First-principles data

| crystal | functional | work of separation [J/m²] | shortest distance across the interface [angstrom] | work function of the film minus that of the substrate [eV] |
|---|---|---|---|---|
| Cr₂AlC(101̄0) on a V₂GaC(101̄0) substrate | r2SCAN+rVV10 | 4.83 | 1.95 | 0.0801 |